AlN, Mg_Al–Hf_Al complex, charge -1, spin 1/2, about Cs symmetry, nucleus: Al with 4 N at 1.87 to 1.91 Å, 3.25 Å from the atom with the most spin / HSE (remark: the isotropic part lacks core polarization) / principal ²⁷Al hyperfine value (smallest in size) 37.2 MHz / principal ²⁷Al hyperfine value (middle in size) 37.3 MHz / principal ²⁷Al hyperfine value (largest in size) 42.5 MHz
α-Al2O3, H_i–Zr_Al complex, charge -1, spin 1/2, about C1 symmetry, nucleus: Al with 6 O at 1.85 to 2.01 Å, 3.44 Å from the atom with the most spin / HSE (remark: the isotropic part lacks core polarization) / principal ²⁷Al hyperfine value (smallest in size) 14.9 MHz / principal ²⁷Al hyperfine value (middle in size) 15.4 MHz / principal ²⁷Al hyperfine value (largest in size) 17.9 MHz